PBEsol predicts that Y2Pd6PS7 (I222) (middle pair) has a density of states within about 0.4 eV of the Fermi level of 0.254 states/eV per atom.
r2SCAN+SOC gives Sc3Pt2Au (P4/mmm) a density of states within about 0.4 eV of the Fermi level of 0.564 states/eV per atom.
GAM gives neutral Va_Ti (site 1 of 3) in monoclinic O8 Ti4 V1 (C2/m, no. 12) (26-atom supercell) a density of states within about 0.4 eV of the Fermi level of 0.417 states/eV per atom, a spin polarisation near the Fermi level of 55.49 % and a largest spin moment on one atom of 1.694 μB.
r2SCAN+D3(BJ)-ATM gives neutral O_i in tetragonal Pd6 Sb1 Sc1 (P4/mmm, no. 123) (32-atom supercell) a density of states within about 0.4 eV of the Fermi level of 0.399 states/eV per atom.